Task: estimate the r2SCAN result for tetragonal Ba3Sc2P4 (barium scandium phosphide) in I41/acd, no. 142.
Answer: calculated smallest valence-to-conduction band separation at the same k-point 1.31 eV

Task: estimate the r2SCAN result for tetragonal Ba2ZnZrS5 (barium zinc zirconium sulfide) in I4/mmm, no. 139.
Answer: calculated smallest valence-to-conduction band separation at the same k-point 1.24 eV

Task: estimate the HSE06 result for CsK4BaMg8Ga8(NO)F48·2H2O in P1.
Answer: calculated smallest valence-to-conduction band separation at the same k-point 3.36 eV and calculated Eg (with SOC) 3.36 eV

Q: What does r²SCANh give for trigonal Ga4O6S3Sr3 in P312, no. 149?
A: The calculated smallest valence-to-conduction band separation at the same k-point is 3.89 eV, the calculated Eg (with SOC) is 3.71 eV, the crystal density is 4.10 g/cc and the decomposition energy (negative if stable) is 49 meV atom⁻¹.